Calculated properties

With DFT (PBEsol), we obtain for Bi<sub>4</sub>CsK<sub>2</sub>RbSr<sub>4</sub> (I4mm) (+1.6% (001) biaxial strain, out-of-plane dimension fixed) a calculated band gap of 0.5 eV.

Calculations on F<sub>2</sub>HNa (R-3m) with HSE06@PBE yield a calculated band gap of 9.1 eV.

Calculations on Cu<sub>3</sub>Ir<sub>2</sub>Ni (Pmmm) with HSEsol yield a calculated band gap of 0.0 eV.

With hybrid DFT (HSE06), we obtain for hcp Al (P63/mmc) (+5.4% shear strain between [0001] and [11-20]) a calculated band gap of 0.0 eV. In the lab, unstrained Al (phase not stated) shows a band gap of 0 eV (a metal, no gap).

With HISS, we obtain for niobium disulfide (P6<sub>3</sub>/mmc) (starting from the P63/mmc structure) a calculated band gap of 0.0 eV. Experiment gives NbS2 (phase not stated) a band gap of 0 eV (a metal, no gap).

With N12, we obtain for InGa4N2As3 (R3m) (+2.4% uniaxial strain along [11-20], other dimensions held) a calculated band gap of 0.0 eV.

Calculations on AgCuI<sub>4</sub>Mg (C2) with DFT (r2SCAN) yield a calculated band gap of 2.4 eV.

With DFT (PBEsol), we obtain for As<sub>4</sub>Pt<sub>4</sub>Zr<sub>3</sub> (I-42m) a calculated band gap of 0.3 eV.